Calculated properties

[HSE06] rocksalt magnesium oxide, Rh_Mg, in its lowest form at each charge (remark: not checked against measurements): transition level above valence band (0/-1) = 4.44 eV, pressure coefficient of the transition level's height above the valence band (0/-1) = 33 meV/GPa, pressure coefficient of the transition level's depth below the conduction band (0/-1) = 31 meV/GPa
[r²SCAN with HSE06 band edges] silicon carbodiimide nitride [No. 41], Y_C (remark: a charge may not be stable; less sure for a partly filled d or f shell; the host's gap may be too narrow; this method missed its lab check): transition level above valence band (+2/+1) = 1.68 eV, transition level below conduction band (+2/+1) = 4.09 eV, transition level above valence band (+1/0) = 1.82 eV, transition level below conduction band (+1/0) = 3.96 eV
[HSE06] cubic strontium titanate, Mn_Sr (remark: less sure for a partly filled d or f shell; the host's gap is unsure; this method missed its lab check): transition level above valence band (+2/+1) = 1.00 eV, transition level below conduction band (+2/+1) = 2.33 eV, transition level above valence band (+1/0) = 1.83 eV, transition level below conduction band (+1/0) = 1.50 eV
[HSE06] rocksalt lead selenide, Sb_Se (remark: spin-orbit coupling matters here, and is left out; may be too deep; this method missed its lab check): transition level above valence band (0/-1) = 0.03 eV, transition level below conduction band (0/-1) = 0.69 eV